Computed values

Calculations on a neutral Ag-on-La antisite defect in orthorhombic calcium lanthanum silver selenide (CaLaAgSe3) (Cmcm, No. 63) (simulation box of 36 atoms) with DFT (PBEsol) (remark: doubtful: the cell's symmetry or starting geometry may have kept it from a lower structure) yield a theoretical largest energy gap near the Fermi level of 1.016 eV and a theoretical HOMO-LUMO gap of 0.019 eV. Calculations on a neutral Fe monovacancy (site 3 of 3) in tetragonal Fe-Ir compound Fe7Ir (I4/mmm, No. 139) (32-site supercell, μ_Ir at the Ir-rich limit) with r2SCAN meta-GGA yield an energy of formation of 2.12 eV.